{"compound": "amorphous InGaZnO4", "system": "O atom (bonded to 3 In; 2.74 Å from the defect) at an O vacancy holding one H (charge -1; as H on metal; the missing O was bonded to 2 In and 1 Ga; nearest metals Ga at 2.1 Å, Ga at 2.3 Å, In at 2.6 Å, In at 2.8 Å and In at 3.5 Å)", "method": "HSE06 on r2SCAN geometries", "remark": "such values missed their lab check; a learned potential made the glass; it may ionize in a larger cell; metals trap two of the electrons, and in HSE06 such forms are almost never as stable as charge +1", "C_Q (e²qQ/h) of ¹⁷O [MHz]": 5.31}